hexagonal Cu1 N1 Ti3 [#194] by MS2 -> formation enthalpy -0.72 eV per atom
orthorhombic N4 Nb1 Ti1 Zr2 [#25] by GAM -> formation enthalpy -0.84 eV per atom
rhombohedral ordered Mg0.5Cd0.5S0.75Se0.25 [#160] by SOGGA -> formation enthalpy -0.92 eV per atom
tetragonal Cl2 F1 K1 [#123] by LAK -> formation enthalpy -1.62 eV per atom